Computed values

r2SCAN with HSE06's shift predicts that amorphous Ta50Bi27Ti23 oxide (remark: a learned potential made the glass) has a computed band gap energy by the Tauc method of 4.14 eV and a refractive index at a wavelength of 633 nm of 2.236.
r2SCAN meta-GGA predicts that a-Si-Al-O-N (cation ratio Si:Al = 66:34, N/(N+O) = 0.45) (remark: a learned potential made the glass) has a DC dielectric constant of 7.60.
r2SCAN+rVV10 predicts that amorphous Si64Ge27Y9 oxide (remark: a learned potential made the glass) has a mass density (ρ) of 2.962 g/cm3, an elastic modulus of 63.2 GPa, an average coordination number of the cations of 4.14, a mean nearest-neighbour bond distance of 1.730 Å and a formation energy per atom of -2.67 eV/atom.
r2SCAN with HSE06's shift predicts that amorphous Si55Al45 oxide (remark: a learned potential made the glass) has a computed band gap energy by the Tauc method of 6.38 eV and a refractive index at a wavelength of 633 nm of 1.546.
r2SCAN+rVV10 gives amorphous Si52Al31B17 oxynitride with 52% N (remark: a learned potential made the glass) a mass density (ρ) of 2.802 g/cm3, an elastic modulus of 162 GPa, an average coordination number of the cations of 3.93, a mean nearest-neighbour bond distance of 1.717 Å and a formation energy per atom of -1.92 eV/atom.
r2SCAN meta-GGA predicts that amorphous As23Se57Te20 (remark: a learned potential made the glass) has a DC dielectric constant of 14.7.
r2SCAN+rVV10 gives a-Si-O-N (N/(N+O) = 0.4) (remark: a learned potential made the glass) a mass density (ρ) of 2.741 g/cm3, an elastic modulus of 153 GPa, an average coordination number of the cations of 4.00, a mean nearest-neighbour bond distance of 1.681 Å and a formation energy per atom of -2.11 eV/atom.
r2SCAN+rVV10 predicts that a-Si-Al-O-N (cation ratio Si:Al = 52:48, N/(N+O) = 0.5) (remark: a learned potential made the glass) has a mass density (ρ) of 3.035 g/cm3, an elastic modulus of 196 GPa, an average coordination number of the cations of 4.21, a mean nearest-neighbour bond distance of 1.779 Å and a formation energy per atom of -2.08 eV/atom.
r2SCAN meta-GGA gives a-Si-Al-B-O-N (cation ratio Si:Al:B = 50:40:10, N/(N+O) = 0.34) (remark: a learned potential made the glass) a DC dielectric constant of 6.80.
r2SCAN meta-GGA gives a-SiBOx (Si:B = 84:16) (remark: a learned potential made the glass) a DC dielectric constant of 3.64.
r2SCAN meta-GGA predicts that a-TiPbOx (Ti:Pb = 51:49) (remark: a learned potential made the glass) has a DC dielectric constant of 25.4.
r2SCAN meta-GGA predicts that amorphous Si64Al18Y18 oxynitride with 14% N (remark: a learned potential made the glass) has a DC dielectric constant of 8.19.
r2SCAN meta-GGA gives a-MgAlSiOx (Mg:Al:Si = 45:40.5:14.5) (remark: a learned potential made the glass) a formation energy per atom of -2.986 eV/atom.
r2SCAN with HSE06's shift gives a-TaPbOx (Ta:Pb = 52:48) (remark: a learned potential made the glass) a computed band gap energy by the Tauc method of 3.91 eV and a refractive index at a wavelength of 633 nm of 2.192.
r2SCAN+rVV10 predicts that a-Sb–Te–S (44 at.% Sb, 17 at.% Te and 39 at.% S) (remark: a learned potential made the glass) has a mass density (ρ) of 4.871 g/cm3, an elastic modulus of 22.0 GPa, a mean coordination number of 2.56, a mean nearest-neighbour bond distance of 2.643 Å and a formation energy per atom of -0.126 eV/atom.
r2SCAN meta-GGA gives amorphous In36Zn36Ge28 oxide (remark: a learned potential made the glass) a DC dielectric constant of 13.0.
r2SCAN with HSE06's shift gives a-HfNbAlOx (Hf:Nb:Al = 78:17:5) (remark: a learned potential made the glass) a computed band gap energy by the Tauc method of 4.31 eV and a refractive index at a wavelength of 633 nm of 2.139.
r2SCAN meta-GGA predicts that a-Si0.108B0.452C0.441:H (7 at.% H, mass density 2.721 g cm⁻³) (remark: a learned potential made the glass) has a DC dielectric constant of 12.3.
r2SCAN with HSE06's shift gives a-SiCaAlGeOx (Si:Ca:Al:Ge = 57:18:13:12) (remark: a learned potential made the glass) a computed band gap energy by the Tauc method of 5.94 eV and a refractive index at a wavelength of 633 nm of 1.566.
r2SCAN+rVV10 predicts that a-Si-Mg-O-N (cation ratio Si:Mg = 80:20, N/(N+O) = 0.17) (remark: a learned potential made the glass) has a mass density (ρ) of 2.576 g/cm3, an elastic modulus of 95.6 GPa, an average coordination number of the cations of 4.10, a mean nearest-neighbour bond distance of 1.739 Å and a formation energy per atom of -2.58 eV/atom.
r2SCAN with HSE06's shift gives a-As–Te–Se–S (5 at.% As, 10 at.% Te, 45 at.% Se and 40 at.% S) (remark: a learned potential made the glass) a refractive index at a wavelength of 1550 nm of 2.670.
r2SCAN+rVV10 gives a-Ge–Te–S (5 at.% Ge, 47 at.% Te and 48 at.% S) (remark: a learned potential made the glass) a mass density (ρ) of 4.255 g/cm3, an elastic modulus of 16.9 GPa, a mean coordination number of 2.24, a mean nearest-neighbour bond distance of 2.485 Å and a formation energy per atom of 0.0762 eV/atom.
r2SCAN meta-GGA predicts that amorphous Mo45B40Co10W5 (remark: a learned potential made the glass) has a mass density (ρ) of 9.197 g/cm3, a mean coordination number of 11.5, a mean nearest-neighbour bond distance of 2.525 Å and a formation energy per atom of -0.0851 eV/atom.
r2SCAN meta-GGA predicts that a-TiBiOx (Ti:Bi = 88:12) (remark: a learned potential made the glass) has a DC dielectric constant of 31.2.
a learned potential predicts that a-Ge–As–S (15 at.% Ge, 25 at.% As and 60 at.% S) has a mass density (ρ) of 2.822 g/cm3, a number density of 34.79 atoms/nm³ and a mean coordination number of 2.551.
r2SCAN+rVV10 gives a-BiPbOx (Bi:Pb = 63:37) (remark: a learned potential made the glass) a mass density (ρ) of 8.381 g/cm3, an elastic modulus of 32.8 GPa, an average coordination number of the cations of 4.45, a mean nearest-neighbour bond distance of 2.273 Å and a formation energy per atom of -1.23 eV/atom.
r2SCAN meta-GGA gives a-SiYTaOx (Si:Y:Ta = 45:36:19) (remark: a learned potential made the glass) a formation energy per atom of -3.236 eV/atom.
r2SCAN meta-GGA predicts that amorphous Ni50Ti28B22 (remark: a learned potential made the glass) has a mass density (ρ) of 6.791 g/cm3, a mean nearest-neighbour bond distance of 2.486 Å and a formation energy per atom of -0.363 eV/atom.
r2SCAN with HSE06's shift predicts that a-ZnGaHfOx (Zn:Ga:Hf = 60:23:17) (remark: a learned potential made the glass) has a refractive index at a wavelength of 633 nm of 1.988.
r2SCAN+rVV10 gives a-C:H (11 at.% H, mass density 3.221 g cm⁻³) (remark: a learned potential made the glass) an elastic modulus of 825 GPa, a mean coordination number of 3.86, a mean nearest-neighbour bond distance of 1.519 Å, a formation energy per atom of 0.541 eV/atom and a hydrostatic stress (compression positive) of 23 GPa.
r2SCAN with HSE06's shift predicts that a-Si0.838C0.075N0.088:H (20 at.% H, mass density 2.205 g cm⁻³) (remark: a learned potential made the glass; this method failed a lab check: refractive index) has a refractive index at a wavelength of 633 nm of 3.595.
r2SCAN with HSE06's shift predicts that a-As–Sb–Te (15 at.% As, 35 at.% Sb and 50 at.% Te) (remark: a learned potential made the glass; this method failed a lab check: Tauc gap, between like materials) has a computed band gap energy by the Tauc method of 0.581 eV.